Calculated properties

Compound & Space group & Method & Bulk modulus K [GPa] \\
\hline
monoclinic SrLa$_{5}$P$_{6}$ & C2/m & r2SCAN+rVV10 & 71 \\
rhombohedral Bi$_{2}$SeS$_{2}$ & R$\bar{3}$m & r2SCAN+rVV10 & 35 \\
KCr3S5 & C2/m & r²SCAN & 58 \\
Nb2V3Rh & P63/mmc & r²SCAN & 215 \\